formula  system  method  remark  result
hydroxylated anatase TiO2(001) at a terminal OH coverage of 4.7 nm⁻²  C atom (in C10H31N5Ta; bonded to 3 H and N; one of 10 alike) of reacted Ta(NMe2)5 (turned into C10H31N5Ta (with H from the slab, on O)), adsorption density 0.78 nm⁻²  r²SCAN ΔSCF on r²SCAN+rVV10 geometries  not checked against measurements; the real surface's full reconstruction is left out; other products may be lower  C 1s core-level shift vs. C bonded to 3 H and N in gas-phase Ta(NMe2)5 -0.01 eV; initial-state part of the C 1s shift (relative to C bonded to 3 H and N in gaseous Ta(NMe2)5) 0.80 eV; final-state (screening) part of the C 1s shift (relative to C bonded to 3 H and N in gaseous Ta(NMe2)5) -0.81 eV
SiO2  knocked-on silicon atom, low-quartz structure, supercell of 180 atoms at 0 K, struck atom bound to 4 O and launched along [0.27 -1 0.73 -0.64], 49° from the vector to one of them, O at forward distance 3.3 Å and lateral offset 1.2 Å  r²SCAN molecular dynamics  -  max. KE of any other atom (E_PKA = 11.9 eV) 1.8 eV; max. KE of any other atom (E_PKA = 14.3 eV) 2.2 eV; max. KE of any other atom (E_PKA = 17.2 eV) 2.5 eV; max. KE of any other atom (E_PKA = 20.6 eV) 3.3 eV; max. KE of any other atom (E_PKA = 24.8 eV) 1.8 eV; max. KE of any other atom (E_PKA = 29.7 eV) 1.9 eV